Calculated properties

According to GGA-PBE, monoclinic Be2NiZnAl2 in Pm (under an applied pressure of 12 GPa) has a volume of 11.9 Å³/atom.
At the GGA-PBE level, Si in Pm-3m shows a density of 2.866 g/cm³, a mean distance to the nearest neighbour of 2.534 Å, a lattice constant a of 2.534 Å and a mean distance from the Si site to its 3 nearest neighbours of 2.534 Å. When Si (diamond type, Fd-3m) is measured, the density is 2.33 g/cm³.
At the GGA-PBEsol level, trigonal ordered Mg0.5Zn0.5O in P3m1 ([11-20] axis strained uniaxially by -1.5%) shows a lowest optical phonon at the zone centre (negative if imaginary) of 127.7 cm⁻¹, a mean electronic relative permittivity of 3.796 and a long-wavelength refractive index (mean over directions) of 1.948.
At the GGA-PBEsol level, rhombohedral ordered Hg0.2Zn0.8S in R3m (sheared by +2.4% between the [0001] and [11-20] axes) shows a hole mass (harmonic mean over directions) of 0.439 m_e, an energy relative to the unstrained cell of 0.928 meV/atom and a shear stress of 0.613 GPa.
According to GGA-PBEsol, tetragonal TiTaW2Mo4 in P4/mmm has a lattice constant a of 4.456 Å, a lattice constant c of 6.291 Å, a density of 13.03 g/cm³, a mean distance to the nearest neighbour of 2.724 Å, a shortest distance from Mo to its first shell of neighbours of 2.721 Å and a longest distance from Mo to its first shell of neighbours of 2.733 Å.
At the PBEsol+D3 level, monoclinic K4AgAuSbAs in Cm (-0.75% (001) biaxial strain) shows a mean electron mass of 0.31 m_e.
At the HSE03 level, hexagonal GaP in P6_3mc (lattice parameters set to InP values) shows a theoretical band gap of 0.38 eV. In the lab, unstrained GaP (phase not stated) shows a band gap of 2.26 eV (indirect, approximate).
According to GGA-PBEsol, hexagonal Li6CoSb2 in P-62m (remark: doubtful) has a density of states within about 0.2 eV of the Fermi level of 0.610 states/eV per atom.